Simulation summary

When the band of the symmetric Si-C stretch of CH3 bonded to Si (mixed with the symmetric Si-O stretch of O bonded to two Si; one mode per cell) at the reacting site before the step O-SiMe3* + SiH(NMe2)3 → O-SiH(NMe2)2* + SiMe3(NMe2) (earlier: SiMe3(NMe2) binds at O-H and loses NMe2 as HNMe2) on low-cristobalite SiO2(101) (single-silanol coverage: 4.9 nm⁻²) (slab model with a cell area of 1.6 nm²) is calculated with r2SCAN+rVV10, the ⟨d⟩ of the stretching bonds is 1.860 Å and the bond-projected interatomic force constant in Cartesian coordinates is 15.3 eV/Å².